{"compound": "Mg at the Σ13 (510)[001] symmetric tilt grain boundary in fcc Cu", "system": "substituting for Cu, 3.07 solute atoms per nm²", "method": "r2SCAN meta-GGA", "smallest distance between an magnesium atom and any copper atom [Å]": 2.68, "net atomic charge of the Mg solute from Bader analysis [e]": 1.60, "expansion normal to the boundary relative to the clean boundary [Å]": 0.10}